Q: What does r²SCAN+rVV10 give for Cu substituting for Ni (site 2 of 2) in Ni3V2O8 (Cmce) (1 in 6)?
A: The ΔE_sub is 1.33 eV.

Q: What does r2SCAN meta-GGA give for iron incorporated on the aluminum sublattice (FeAl) (site 1 of 3) in In3Al3NP5 (P3m1, no. 156) (site fraction 1/9)?
A: The ΔE_sub is 2.12 eV.